First-principles data

* La2 Rh3 Ru1 (space group P63/mmc, no. 194): r2SCAN meta-GGA real part of the relative permittivity at 633 nm 0.72, imaginary part of the relative permittivity at 633 nm 31
* Al1 Mg15 (space group P-6m2, no. 187): r2SCAN meta-GGA real part of the relative permittivity at 633 nm -33, imaginary part of the relative permittivity at 633 nm 10
* In1 Y3 (space group I4/mmm, no. 139): r2SCAN meta-GGA real part of the relative permittivity at 633 nm -6.7, imaginary part of the relative permittivity at 633 nm 19
* Au3InBi (space group P21/m): r2SCAN meta-GGA real part of the relative permittivity at 633 nm -16, imaginary part of the relative permittivity at 633 nm 25
* As1 La4 S2 Sn1 (space group P2/m, no. 10): r2SCAN+rVV10 real part of the relative permittivity at 633 nm 5.3, imaginary part of the relative permittivity at 633 nm 7.5
* ordered ScGa0.5Al1.5 (space group Pmm2, no. 25): r2SCAN meta-GGA real part of the relative permittivity at 633 nm 0.16, imaginary part of the relative permittivity at 633 nm 20
* Al2 Cu1 V1 (space group P4/mmm, no. 123): r2SCAN meta-GGA real part of the relative permittivity at 633 nm 6.6, imaginary part of the relative permittivity at 633 nm 18
* Ca1 Si6 Y2 (space group P6/mmm, no. 191): r2SCAN meta-GGA real part of the relative permittivity at 633 nm -17, imaginary part of the relative permittivity at 633 nm 17
* Ag1 Ba5 Ga2 (space group I4/mcm, no. 140): r2SCAN meta-GGA real part of the relative permittivity at 633 nm -7.8, imaginary part of the relative permittivity at 633 nm 9.9
* Mg2Al (space group Cmcm): r2SCAN meta-GGA real part of the relative permittivity at 633 nm -36, imaginary part of the relative permittivity at 633 nm 18
* MnFeZn6 (space group P4/mmm): r2SCAN meta-GGA real part of the relative permittivity at 633 nm -1.6, imaginary part of the relative permittivity at 633 nm 15
* Au1 Cu2 In1 S4 (space group I-42m, no. 121): r2SCAN meta-GGA real part of the relative permittivity at 633 nm 0.85, imaginary part of the relative permittivity at 633 nm 0.72
* As3 Cu1 Ir4 La2 (space group P-4m2, no. 115): r2SCAN meta-GGA real part of the relative permittivity at 633 nm 6.2, imaginary part of the relative permittivity at 633 nm 21
* Ba2Au3Ga4Ge (space group P-4m2): r2SCAN meta-GGA real part of the relative permittivity at 633 nm -7.1, imaginary part of the relative permittivity at 633 nm 18
* HfZrSnN (space group P-6m2): r2SCAN meta-GGA real part of the relative permittivity at 633 nm 2.6, imaginary part of the relative permittivity at 633 nm 18
* Ca2CuNiN2 (space group Pmmm): r2SCAN meta-GGA real part of the relative permittivity at 633 nm 5.4, imaginary part of the relative permittivity at 633 nm 4.6
* Hf1 Sb2 Sr1 (space group R-3m, no. 166): r2SCAN+rVV10 real part of the relative permittivity at 633 nm -0.07, imaginary part of the relative permittivity at 633 nm 10
* Al1 Pt3 Zn2 Zr3 (space group Amm2, no. 38): r2SCAN meta-GGA real part of the relative permittivity at 633 nm 5.2, imaginary part of the relative permittivity at 633 nm 28
* Fe4 Pd5 Pt1 (space group P4/mmm, no. 123): r2SCAN meta-GGA real part of the relative permittivity at 633 nm -11, imaginary part of the relative permittivity at 633 nm 23
* Ca1 Ga4 Mg3 (space group P4/mmm, no. 123): r2SCAN meta-GGA real part of the relative permittivity at 633 nm -24, imaginary part of the relative permittivity at 633 nm 9.6
* MoMn4Ir (space group F-43m): r2SCAN meta-GGA real part of the relative permittivity at 633 nm -0.90, imaginary part of the relative permittivity at 633 nm 39
* Ag4 La2 Mg1 Sn3 (space group P-4m2, no. 115): r2SCAN meta-GGA real part of the relative permittivity at 633 nm 1.7, imaginary part of the relative permittivity at 633 nm 18
* Hf1 Sc3 Zr2 (space group Pmmn, no. 59): r2SCAN meta-GGA real part of the relative permittivity at 633 nm -6.0, imaginary part of the relative permittivity at 633 nm 16
* BaSrBiO4 (space group I4mm): r2SCAN meta-GGA real part of the relative permittivity at 633 nm 2.8, imaginary part of the relative permittivity at 633 nm 0.11